transition-state theory on r²SCAN+rVV10 (no better than guessing on published processes) predicts that the initial uptake of (2,4-dimethylpentadienyl)(ethylcyclopentadienyl)ruthenium after the inhibitor butylphosphonic acid (100 Pa; a full layer wherever it stays) on TiN(100) (bare) versus OH-terminated a-SiO₂ at 4.1 per nm² (precursor at 10 Pa) (remark: this method missed its lab check on sticking probabilities; first steps on ideal surfaces, not a film's selectivity; one patch of a glass that a learned potential made; the slab has a lower form; this approach missed its lab check on selectivity; uptake on SiO2 is rough; uptake on TiN(100) may be too low) has a base-10 logarithm of the TiN(100)-to-SiO₂ uptake rate ratio at 150 °C of -88.6, a base-10 logarithm of the TiN(100)-to-SiO₂ uptake rate ratio at 250 °C of -71.1 and a base-10 logarithm of the TiN(100)-to-SiO₂ uptake rate ratio at 350 °C of -58.9.